DFT results

Cd2HgTe3 in P3m1, neutral H_i center, 36-atom cell, from the pure elements by LDA (remark: doubtful: it includes the strain energy of another functional's geometry) → formation energy 0.89 eV
Cr4AgZnS8 in I-4m2, neutral Zn_Cr center, 28-atom cell, from the pure elements by GGA-PBEsol → formation energy 1.18 eV
ZrMo2N3 in P6_3/mcm, neutral V_Mo center, 36-atom cell, from the pure elements by MACE-MPA-0 (machine-learned potential) → formation energy 0.45 eV
double perovskite Ba2LiOsO6, neutral V_Li center, 40-atom cell, from the pure elements by r²SCAN (remark: doubtful: two programs disagree under PBEsol) → formation energy 3.84 eV
In3PAsSb in P-4m2, neutral In vacancy (next to 2 As and 2 P), 24-atom cell, from the pure elements by r²SCAN (remark: doubtful) → formation energy 4.13 eV
MnCo4Ga3 in R-3m, neutral V_Co center (8-fold site), 32-atom cell, from the pure elements by GGA-PBEsol → formation energy 0.81 eV
Li2CrO2F in P-3m1, neutral O interstitial, 24-atom cell, from the pure elements by N12 (remark: not the ground state) → formation energy 2.56 eV
SmBi2O4Br in P4/mmm, neutral Br_Bi center, 32-atom cell, from the pure elements by GGA-PBEsol → formation energy 4.03 eV